{"formula": "amorphous In-Ga-Zn oxide (In:Ga:Zn = 3:1:1)", "case": "O vacancy (charge +1; the missing O was bonded to 3 In and 1 Ga; nearest metals Ga at 1.7 Å, In at 2.2 Å, In at 2.5 Å, In at 2.9 Å and In at 3.4 Å)", "xc": "r²SCAN", "remark": "not checked against measurements; a learned potential made the glass; this form is never the stable one in HSE06", "overall ESR hyperfine broadening from In, Ga and H nuclei (standard deviation σ) [mT]": 199.0, "RMS field spread σ_B of the whole In, Ga and H EPR hyperfine pattern about its center of gravity (largest single-nucleus contribution excluded) [mT]": 32.7, "spin-density participation ratio normalised to a cell of about 170 atoms": 0.058}
{"formula": "hydrogen interstitial (H_i) in a-In-Ga-Zn-O with In:Ga:Zn = 1:2:1", "case": "hydroxyl on Ga and In (O–metal distances 1.85 and 2.13 Å in that order), charge -1, closest O to H outside the hydroxyl at 1.59 Å", "xc": "r²SCAN", "remark": "a learned potential made the glass; this method's wavenumbers just missed their lab check", "O-H stretching frequency in the harmonic approximation [cm-1]": 3001, "d(O–H) [Å]": 0.999, "q_Bader(H) [e]": 0.64}
{"formula": "unsupported (001) slab of rutile TiO2 (space group P42/mnm) containing 12 cation layers", "case": "adsorbate-free", "xc": "r2SCAN+rVV10", "remark": "not checked against measurements", "surface energy (mean of both faces) [J m⁻²]": 1.69, "absolute vacuum-level difference between the two surfaces [eV]": 0.01}
{"formula": "diamond cubic Si", "case": "N substitutional, charge state 0, 1 unpaired spin, N displaced from the lattice site, defect density 1e20 cm⁻³", "xc": "HSE06 (partly with r2SCAN force constants) + T-matrix and Boltzmann transport", "remark": "the same calculation in r2SCAN missed its lab check; leaves out scattering by the defect's spin or reorientation; from a small supercell, whose images affect the defect strongly", "lattice thermal conductivity at 300 K with defect scattering from the mass difference only [W/(m·K)]": 158, "LTC at 300 K with the defect modelled solely by changes in interatomic force constants [W/(m·K)]": 91.4}
{"formula": "4H-SiC", "sg": "P63mc", "case": "substitutional N on the C site paired with substitutional P on the C site, 4H polytype, charge +1, spin 1/2, on the hexagonal site of C and the hexagonal site of C, about C1 symmetry, nucleus: Si with 3 C at 1.86 to 1.87 Å and 1 N at 1.88 Å, 3.14 Å from the atom with the most spin", "xc": "HSE06", "remark": "sensitive to the k-mesh; rough, as it's sensitive to the k-mesh; the isotropic part lacks core polarization", "smallest-magnitude principal value of the ²⁹Si hyperfine tensor [MHz]": -19.3, "intermediate-magnitude principal value of the ²⁹Si hyperfine tensor [MHz]": -19.6, "²⁹Si principal hyperfine coupling constant of largest magnitude [MHz]": -26.4}
{"formula": "bare Ru(0001)", "case": "reaction [C6H17N2Si]* + Ta(NMe2)5 → NMe2* + [C6H17N2Si]Ta(NMe2)4* (Ta(NMe2)5 = pentakis(dimethylamido)tantalum) at a full inhibitor layer of bis(dimethylamino)dimethylsilane (bound by SiMe2(NMe2)2 → SiC6H17N2* + ½ H2; 1.9 per nm²), less one molecule per cell,, 1.57 nm² cell", "xc": "rev-vdW-DF2//r2SCAN+rVV10", "remark": "not checked against measurements; a structure isn't fully relaxed; from a constrained structure, not a true saddle", "saddle-point energy relative to the isolated reactants [eV]": 2.15, "activation energy E_a referenced to the adsorbed state [eV]": 3.18}
{"formula": "OH-terminated amorphous HfO2 (6.7 OH nm⁻²)", "case": "reaction C4H12NOSi* + H* → C4H13NOSi at a full inhibitor layer of bis(dimethylamino)dimethylsilane (bound by SiMe2(NMe2)2 + H* → SiC4H12N* + C2H7N; 1.7 per nm²), lateral cell area: 1.19 nm²", "xc": "r2SCAN+rVV10", "remark": "one patch of a glass that a learned potential made", "q_Bader of the reacting Hf atom at the transition state [e]": 2.70, "q_Bader of the reacting H atom at the transition state [e]": 0.64}
{"formula": "perovskite SrTiO3 with 2 La for Sr and 1 Sr vacancy in 8 formula units", "case": "lowest arrangement found, stress-free, space group P-4m2", "xc": "PBEsol", "remark": "not checked against measurements", "lowest Γ-point optical phonon frequency (39-atom cell, no LO-TO splitting) [cm-1]": 32, "frequency of the hardest optical Γ mode in the 39-atom cell with no LO-TO correction [cm-1]": 821}
{"formula": "low-density amorphous structure of InGaZnO4 at 4.75 grams per cubic centimetre", "case": "Ga atom (bonded to 4 O; 3.33 Å from the defect) at interstitial H (charge -1; as a hydroxyl; nearest metals Ga at 2.4 Å, Zn at 2.7 Å, In at 2.7 Å, In at 2.9 Å and Ga at 2.9 Å)", "xc": "LAK on r2SCAN geometries", "remark": "such values missed their lab check; a learned potential made the glass; it may ionize in a larger cell; metals trap two of the electrons, and in HSE06 such forms are almost never as stable as charge +1", "gallium-71 quadrupolar coupling C_Q [MHz]": -16.0}
{"formula": "perovskite CaTiO3 with 3 La for Ca and 3 Al for Ti in 8 formula units", "case": "one quasi-random cell, stress-free, space group P1", "xc": "r2SCAN+rVV10", "remark": "not checked against measurements", "mean Al–X distance (X = bonded atom) [Å]": 1.908, "shortest nearest-neighbour bond length at Al sites [Å]": 1.881, "ECoN(Al)": 6, "Δr_max(Al) from the ideal site [Å]": 0.05, "Δr_max(O) from the ideal site [Å]": 0.50}
{"formula": "SiO2 (amorphous, Si-CH3 coverage 4.1 nm⁻²)", "case": "surface Si atom (bonded to 2 O and C, and to O of the adsorbate; 1.8 Å below the adsorbate-free surface's top heavy atom) beside reacted MeCHO (turned into C3H7O (with CH3 from the slab, on Si)), adsorbate coverage of 0.69 per nm²", "xc": "HSE06 ΔSCF on r2SCAN+rVV10 geometries", "remark": "its lab check passed, but had no case like this; one small patch, and a learned potential made the glass; other products may be lower", "Si 2p3/2 BE (vs. E_vac of the adsorbate-free surface, one-point calibration to experiment) [eV]": 107.03, "XPS chemical shift of Si 2p3/2 from the substrate component [eV]": -1.08}
{"formula": "Si–Si backbond rupture by F⁻ in an aqueous medium at a Si(100) site modeled as SiF2-Si on an edge of a Si10 cage with H termination", "case": "microsolvated by 3 extra waters, 1 mol/L etchant, associative route", "xc": "ωB97M-V/SMD//B3LYP-D4", "remark": "this method missed its lab check; no saddle was found, so a constrained structure stands in for it", "E_el(TS1, Si-F formation) − E_el(separated reactants) [kJ/mol]": -40.2}
{"formula": "an O vacancy near the interface of amorphous SiO2 on amorphous InGaZnO4 (model 2)", "case": "6.4 Å into the amorphous InGaZnO4 from interface 2", "xc": "r²SCAN", "remark": "one site in one model; one charge is only metastable; the glass itself may hold the carrier; includes a wider rearrangement of the stack; a lower structure may be missing; the same calculation in HSE06 missed its lab check", "E_t − E_v (+2/0), a-InGaZnO4 [eV]": 2.37}
{"formula": "a 2-atom Co cluster on bare InP(110)", "case": "lowest form found, including any reaction with the surface", "xc": "PBEsol", "remark": "the same calculation in r2SCAN+rVV10 missed its lab check; an atom lies within the surface; it reacts with the surface, and a lower structure may well be missing", "E_b/n relative to isolated adatoms (positive = attractive) [eV]": 1.12, "E_form per atom (vs. bulk metal) [eV]": 0.77, "average binding energy per atom of the supported cluster, free-atom reference (positive = bound) [eV]": 5.05}
{"formula": "wurtzite AlN", "sg": "P63mc", "case": "Hf on Al's site, in its lowest form at each charge", "xc": "DD-r2SCAN", "remark": "the spin is unsure; not checked against measurements", "acceptor ionization energy (0/−) [eV]": 6.02, "dε(0/-1)/dP, referenced to the VBM [meV/GPa]": 10, "linear pressure coefficient of E_CBM − ε(0/-1) [meV/GPa]": 34}
{"formula": "AlEt3 adsorbed on bare Ir(111)", "case": "coverage 0.98 per nm², intact", "xc": "r2SCAN+rVV10", "remark": "this method missed its lab check; partly dissociated, with a bond stretched by over 18%; counts from the monomer, though the vapour can be largely dimers", "adsorbate binding energy E_b (more negative = stronger binding) [eV]": -3.40}
{"formula": "cubic Cu", "sg": "Fm-3m", "case": "complex of two fluorine atoms replacing two copper atoms, periodic simulation cell of 108 sites", "xc": "RPBE on rescaled r2SCAN geometries", "remark": "the same calculation in r2SCAN missed its lab check on indium's pairs in Cu and Ag; the two sharing one site, which wasn't tried, may be lower", "maximum binding energy among the configurations examined (attraction positive) [eV]": 0.469}
{"formula": "wurtzite GaN with Mg on 4.17% of the cation sites and Ge on 4.17% of the cation sites", "case": "stress-free, one quasi-random Ga44Mg2Ge2N48 cell", "xc": "HSE06", "remark": "not checked against measurements", "longitudinal acoustic velocity along c (open circuit) [km s⁻¹]": 8.16}
{"formula": "the aqueous cleavage of the Si-N bond of Si(NH2)2-NH in the ring Si(NH2)2NH(SiH2NH)2 (a cluster model of silicon nitride) by water", "case": "3 further explicit waters, in pure water, associative path", "xc": "B3LYP-D4/C-PCM", "remark": "this method missed its lab check; ωB97M-V's Si-N barriers are far below those from measured etch rates", "Gibbs energy change at 25 °C on going from the structure at the foot of the ωB97M-V barrier to the one at its top [kJ/mol]": 73.7}
{"formula": "bare W(110)", "case": "reaction Ta(NMe2)5 → Ta(NMe2)4* + NMe2* (Ta(NMe2)5 = pentakis(dimethylamido)tantalum) at a full inhibitor layer of aniline (bound by aniline → C6H6N* + ½ H2; 2.0 per nm²), 1.48 nm² cell, gas at 10 Pa", "xc": "transition-state theory on r2SCAN+rVV10", "remark": "not checked against measurements; with estimated vibrations", "log₁₀ of the Arrhenius prefactor for the surface reaction starting from the adsorbed state, in s⁻¹, at 250 °C": 9.6, "log10 k_fwd (k_fwd in s⁻¹, adsorbed reactant) at 250 °C": -5.2}
{"formula": "wurtzite Al0.75Sc0.25N with C and O substituting for 2.08% and 2.08% of the anions, respectively", "case": "fully relaxed, single Al36Sc12CN46O SQS, single domain", "xc": "r²SCAN", "remark": "not checked against measurements", "piezoelectric tensor element e33 [C/m²]": 2.30, "piezoelectric tensor element e31 [C/m²]": -0.72, "piezoelectric tensor element e15 [C/m²]": -0.24, "e31,f [C/m²]": -1.90}
{"formula": "Ga dangling bond back-bonded to three N atoms near the Si3N4/GaN(1-100) interface", "case": "0.7 Å into the GaN from interface 1, total charge 0, reaction: Ga• + H2 → Ga-H + H", "xc": "r2SCAN+rVV10", "remark": "one path at one site in one model; a doubtful saddle; no saddle lies above both ends; not checked against measurements", "energy of the transition state with respect to the neutral dangling bond plus free H2 [eV]": 1.52}
{"formula": "gas-phase dissociative electron attachment e⁻ + Ir(Me-amd)(cod) → Ir(cod)⁻ + Me-amd", "case": "Me-amd: N,N'-dimethylacetamidinato, cod: 1,5-cyclooctadiene", "xc": "PBE0-D3(BJ)//ωB97X-D3(BJ)", "remark": "not checked against measurements", "thermochemical onset at 0 K [eV]": 4.30}
{"formula": "wurtzite ZnO", "sg": "P63mc", "case": "vacancy of Zn, charge +1, spin 3/2, about C3v symmetry, nucleus: O with 3 Zn at 1.91 Å, 3.41 Å from the atom with the most spin", "xc": "DD-PBE0 on HSE06 geometries", "isotropic part of the ¹⁷O hyperfine tensor [MHz]": -6.93, "anisotropic part b of the ¹⁷O hyperfine interaction (A∥ = a_iso + 2b) [MHz]": -6.27, "eQV_zz/h at the ¹⁷O nucleus [MHz]": 0.83, "Voronoi atomic spin population ρ [electrons]": 0.130}